First-principles data

- amorphous InGaZnO<sub>4</sub>, In atom (with a share of the trapped electrons; neighbours O at 2.17, 2.18, 2.22 and 2.25 Å; nearest metal In at 2.94 Å; 3.19 Å from the defect) at interstitial H (charge -1; as a hydroxyl; nearest metals Zn at 2.2 Å, Ga at 2.2 Å, Ga at 2.6 Å, Zn at 2.8 Å and In at 3.1 Å): HSE06 on r²SCAN geometries (remark: such values missed their lab check, which had only other elements; a learned potential made the glass; metals trap two of the electrons, and in HSE06 such forms are almost never as stable as charge +1; includes a lasting rearrangement of the glass) ¹¹⁵In quadrupolar coupling constant C_Q 252 MHz, quadrupolar asymmetry 0.42
- amorphous In-Ga oxide (In:Ga = 3:1), In atom (bonded to 5 O; 3.77 Å from the defect) at an O vacancy holding two H (charge +2; as one H on metal and a hydroxyl; the missing O was bonded to 1 In and 2 Ga; nearest metals In at 1.8 Å, Ga at 1.8 Å, Ga at 2.7 Å, Ga at 2.9 Å and Ga at 3.5 Å): LAK on r²SCAN geometries (remark: such values missed their lab check, which had only other elements; a learned potential made the glass) ¹¹⁵In quadrupolar coupling constant C_Q 240 MHz